DFT results

compound & space group & system & method & remark & result \\
\hline
GaIn3Mg2O8 & #166 & substitutional Zn on the In site (Zn_In), 1 in 12 & r²SCAN & - & total magnetization of the cell 1 μ_B; largest atomic spin magnetic moment 0.124 μ_B \\
Zr3AlC2 MAX phase & P63/mmc & Sn substituting for Zr (6-fold site), 1 in 18 & HSE & - & density of states within about 0.4 eV of the Fermi energy 0.228 states/eV per atom \\
cotunnite-type calcium difluoride & - & neutral H in an interstitial position (H_i), 24-atom cell, Ca-rich & PET-OMat-S (machine-learned potential) & - & formation energy 3.22 eV \\
FeMo2Ta3 & #123 & (110) surface plane, 6.7 Å film & EAM (force field) & - & surface energy γ 2.22 J/m^2 \\
Y2Se3 & Fddd & (001) surface, 12.1 Å film & GGA-PBEsol & - & electron affinity 3.67 eV \\
Ti2SnPtSe8 & C2/m & sheet, 2 layers & r2SCAN+SOC & - & computed Eg 0.17 eV \\
CuBeSeTe & #9 & - & rSCAN & - & mean atomic volume 21.1 A^3/atom \\
SnRu5Sc6 & #71 & - & PET-OMat-S (machine-learned potential) & - & enthalpy of formation -0.57 eV/atom \\
IrInO4 & I41md & - & r²SCAN & - & enthalpy of formation -1.18 eV/atom \\
SnFe3 & - & (10-10) surface slab, about 9 Å thick & HSE & doubtful & workfunction 4.42 eV \\
RhMg2 & #139 & - & WC & - & density of states within about 0.2 eV of the Fermi energy 0.328 states/eV per atom; average Fermi velocity 7.231 10⁵ m/s \\
Cd2MgSe3 & #44 & (010) surface plane, 12.8 Å film & N12 & - & electron affinity 4.08 eV \\
U2S3OCl4 & R3m & - & MS2 & - & me* 5.12 m_e \\
AlGa6As4Sb3 & #8 & substitutional Si on the Sb site (Si_Sb) (site 3 of 3), 1 in 9 & DFT-LDA & doubtful: it includes the strain energy of another functional's geometry & ΔE_sub 0.51 eV \\
Cu4Mo & #139 & (110) surface plane, 3.6 Å film & r²SCAN & - & surface energy γ 1.90 J/m^2 \\
RuEu2H6 & #225 & (110) surface plane, 10.4 Å film & GGA-PBEsol & - & magnetic moment 1.56 μ_B/atom \\
calcium hafnium oxide & #63 & - & r2SCAN+rVV10 & - & computed largest energy gap near the Fermi level 4.564 eV; computed occupied-unoccupied gap 4.564 eV \\
β-indium(II) selenide & - & neutral Li in an interstitial position (Li_i), 32-atom cell & r2SCAN+D3(BJ) & - & maximum host-atom displacement Δr_max 0.076 Å \\
Cu6AgGe & #38 & - & r²SCAN & - & a 4.264 Å; b-axis lattice constant 5.239 Å; lattice parameter c 9.068 Å; crystallographic density Dx 9.210 g cm⁻³; average distance from each atom to its closest neighbor 2.574 Å; average distance from Ag to its 12 nearest neighbors 2.632 Å \\
IrLaO4 & #14 & - & r²SCAN & - & separation of the closest pair of atoms 1.928 Å \\
silicon sesquitelluride & #162 & 2D sheet, 3 layers & rVV10 & - & cleavage energy 0.43 J/m^2 \\
MgZnS2 & P-4m2 & Sb substituting for Zn, 1 in 8 & r²SCAN & - & a 4.007 Å; lattice parameter c 5.423 Å; avg. dopant–NN distance (4 neighbors) 2.722 Å; relative variation of the volume per atom 3.203 % \\
Co6VGe & #123 & - & r²SCAN & doubtful & a 3.546 Å; lattice parameter c 7.250 Å \\
YOCl & R-3m & Br substituting for Cl, 1 in 8 & rVV10 & - & ΔE_sub 0.48 eV \\
Pb4SSe2Te & #160 & (11-20) surface plane, 10.8 Å film & optPBE-vdW & - & ionisation energy 4.84 eV \\
rhenium(VI) oxide & #191 & (10-10) surface plane, 9.3 Å film & HSE12s+SOC & - & density of states within about 0.2 eV of the Fermi energy 0.192 states/eV per atom \\
NbCo2Cu & Fm-3m & Au substituting for Cu, 1 in 8 & r²SCAN & - & a 5.826 Å; avg. dopant–NN distance (8 neighbors) 2.600 Å; relative variation of the volume per atom 1.469 % \\
CsC2O2 & C2/m & N substituting for C, 1 in 16 & r²SCAN & - & ΔE_sub 2.13 eV \\
W2TaHfSi2 & #42 & - & GGA-PBEsol & - & B0 232 GPa \\
SnAu2BaSe3S & #1 & - & DD-RSH-CAM & - & computed Eg 2.12 eV \\
Mo2Ti3 & #166 & (0001) surface plane, 9.1 Å film & r²SCAN & - & workfunction 3.71 eV \\
Al3Y2S6 & #5 & - & LAK & doubtful: it includes the strain energy of another functional's geometry & ΔH_mix relative to Al5S6 (C2/m) and Y5S6 (C2/m) 63.49 meV atom⁻¹ \\